an isolated Rb⁰–Ta⁰ atom pair (lowest electronic state found, head-on collision, vs. center-of-mass energy) was studied in scalar-relativistic PBE0 (remark: not checked against measurements; lacks spin-orbit coupling, which matters here), where its internuclear separation at closest approach for E = 1 eV equals 2.328 Å, its internuclear separation at closest approach for E = 3 eV equals 2.073 Å, its internuclear separation at closest approach for E = 10 eV equals 1.767 Å, its internuclear separation at closest approach for E = 30 eV equals 1.492 Å and its internuclear separation at closest approach for E = 100 eV equals 1.191 Å.
Within RPBE, Ni at the Mo/β-Si3N4 coincidence phase boundary, (110) plane of Mo against (0001) plane of β-Si3N4 (one solute per 1.05 nm² of interface, lattice-matched at 15:2 surface cells with a 19.5° twist, mismatch strain of 3.6% and 1.5% taken up by Si3N4) (remark: the same calculation in r2SCAN missed its lab check; an idealized interface, with no sites tried inside the Si3N4; the fracture surfaces are metastable; includes a transfer of charge that parted faces wouldn't have) is found to have a Rice-Wang strengthening energy per solute atom (positive = strengthening, negative = embrittling), solute remaining on the Si3N4 surface of 0.21 eV.